Within PBE+D3(BJ), WHfS$_{4}$ (P2$_{1}$/m) (pressure: 6 GPa) is found to have a lattice constant a of 5.837 Å, a lattice constant b of 3.339 Å, a lattice constant c of 11.16 Å, a density of 7.584 g/cm³, a mean distance to the nearest neighbour of 2.437 Å and a mean distance from the Hf site to its 8 nearest neighbours of 2.692 Å.
ordered Hf$_{0.5}$Ti$_{0.5}$Mo$_{0.5}$W$_{0.5}$O$_{4}$ (Pmmm) (-1% (100) biaxial strain) was studied in DFT (PBE), where its volume equals 11.6 Å³/atom.
Within DFT (PBEsol), ZrSi$_{3}$O$_{8}$ (P$\bar{4}$m2) (-3% (001) biaxial strain) is found to have a strain normal to the (001) plane of 4.042 %.
Within r2SCAN meta-GGA, La2Pd2ZnSn (Pc) (+1.2% biaxial strain in the (100) plane) is found to have a density of states within about 0.4 eV of the Fermi level of 0.612 states/eV per atom, an energy relative to the unstrained cell of 1.584 meV/atom and a mean in-plane stress, positive in tension of 0.826 GPa.
Ag$_{2}$BiPO$_{6}$ (R3) was studied in MS2 (remark: doubtful: the average over energy may be far from the value at the Fermi level itself, and can even change the other way), where its density of states within about 0.2 eV of the Fermi level equals 0.156 states/eV per atom.
Within PBE+D3(BJ), AlBP$_{2}$ (P$\bar{6}$m2) is found to have a volume of 19.6 Å³/atom.
A nanosheet of TiSe$_{2}$ (titanium diselenide) was studied in DFT (PBEsol), where its work function equals 5.34 eV.
Within PBE+D3(BJ), Zr$_{5}$AsPTe$_{4}$ (R3m) (-1% (0001) biaxial strain) is found to have a density of states within about 0.4 eV of the Fermi level of 0.313 states/eV per atom, an energy relative to the unstrained cell of 2.052 meV/atom and a mean in-plane stress, positive in tension of -1.424 GPa.
Within MACE-MPA-0 (machine-learned potential), ordered TaMoGe1.5Si2.5 (Amm2) (remark: without LO-TO splitting) is found to have a highest zone-center phonon frequency of 350 cm-1.
Within DFT (PBEsol), Mo6PtSi (Pm-3) is found to have a volume of 14.8 Å³/atom.
Within DFT (PBEsol), PtCuAl (Imma) is found to have a formation energy of -0.37 eV/atom.
Mo$_{3}$CoPt$_{2}$Si$_{3}$ (P3m1) was studied in PET-OMat-S (machine-learned potential) (remark: without LO-TO splitting), where its highest zone-center phonon frequency equals 340 cm-1.